Simulation summary

crystal  space group  case  functional  remark  result
La4InGa3  R-3m  (11-20) surface, 13.3 Å film  HSE06  doubtful: it includes the strain energy of another functional's geometry  E_surf 0.94 J/m²
rhombohedral Mg5Ni3O8  R-3m, No. 166  -  HSE06  -  theoretical widest band gap in the vicinity of the Fermi level 4.926 eV; theoretical E_LUMO − E_HOMO 4.926 eV; maximum local spin moment 1.698 μ_B